TiV₄SiSb₂ in I4/mcm, #140 by r2SCAN meta-GGA → largest site-resolved magnetic moment 1.42 Bohr magnetons, net magnetization 0.00 T, absolute value of the spin polarization at EF 0.0 %, energy gain of the FM state over the most stable alternative spin configuration -41 meV per magnetic atom
Na₅Fe₃O₈ in Cmm2, #35 by r2SCAN+U → mean atomic volume 10.7 A^3/atom
plutonium dodecaboride (PuB₁₂) in Fm-3m, #225 by r2SCAN meta-GGA → ρ_calc 5.95 g/cm3, energy relative to the most stable decomposition products -2 meV/atom, atomization energy per atom 6.24 eV per atom, total DOS at the Fermi energy 0.15 per eV per atom [experimental value: density = 5.842 g/cm³ (fcc)]
NiGeSe in Pca21 by r2SCAN meta-GGA → ρ_calc 7.16 g/cm3, atomization energy per atom 3.99 eV per atom, total DOS at the Fermi energy 0.05 per eV per atom